Simulation summary

| Formula | Symmetry | Theory | Result |
|---|---|---|---|
| YAlTeO6 | P-31c | DFT-r2SCAN | distance between the nearest aluminum and oxygen atoms 1.91 angstrom; distance between the nearest tellurium and oxygen atoms 1.92 angstrom; distance between the nearest yttrium and oxygen atoms 2.30 angstrom |
| ZnNi2F6 | P42/mnm | r2SCAN+U | distance between the nearest nickel and fluorine atoms 2.00 angstrom; distance between the nearest zinc and fluorine atoms 2.02 angstrom |